SrMgCd2 (space group Fm-3m)
functional: r2SCAN
formation energy per atom: -0.24 eV per atom

BiBrCl2 (space group Immm)
functional: HSE06
calculated band gap: 2.30 eV

KCaCl3 (space group R3m)
functional: HSE06
formation energy per atom: -2.36 eV per atom
measured: KCaCl3 (orthorhombic, Pnma): formation enthalpy -2.5793 eV/atom (298 K)

Tl2Mo2O7 (space group C2/c)
functional: r2SCAN+rVV10
average volume per atom: 17.9 Å³/atom

orthorhombic Sr2Si (space group Pnma)
functional: r2SCAN
theoretical density: 3.37 g/cm^3
energy relative to competing phases: -35 meV/atom
energy of cohesion: 3.22 eV per atom

Cu2Ni4Si3S9 (space group Imm2)
functional: PBEsol
theoretical density: 4.18 g/cm^3
electronic density of states at the Fermi level N(EF): 0.54 per eV per atom

AgP6I (space group P-1)
functional: r2SCAN
averaged effective mass of the heavier carrier type (electron or hole): 0.64 mₑ

TiNb2 (space group P-3m1)
functional: r2SCAN
formation energy per atom: 0.03 eV per atom

palladium(II) oxychloride (space group I41/amd)
functional: HSE06
total magnetic moment per atom: 0.00 μB/atom

LuSbTe (space group P4/nmm)
functional: PBEsol
theoretical density: 9.00 g/cm^3
electronic density of states at the Fermi level N(EF): 0.22 per eV per atom

SrTl (space group Pm-3m)
functional: r2SCAN
width of the transparency window above the lowest plasmon: 0.00 eV
spectral width of the hyperbolic region: 0.00 eV
CIE 1976 a,b chroma: 16
CIE L*: 79
a*: 16
b* color value (+ yellow, − blue): -3

Na2Au2Sn (space group R-3m)
functional: r2SCAN
formation energy per atom: -0.29 eV per atom